First-principles data

BrIRh2Te2 (space group Cm)
functional: r2SCAN+rVV10
vacuum potential jump across the isolated layer: 0.30 eV
layer thickness between outermost atomic planes: 3.06 Å
bulk layer spacing d: 6.09 Å
closest interlayer contact distance: 3.78 Å

CrTa2SeS5 (space group Cm)
functional: r2SCAN+rVV10
vacuum potential jump across the isolated layer: 0.14 eV
net magnetic moment of the monolayer: 2 μB per formula unit
layer thickness between outermost atomic planes: 3.21 Å
single-layer strain on separation from the parent crystal: 0.0 %
bulk layer spacing d: 6.20 Å
closest interlayer contact distance: 3.54 Å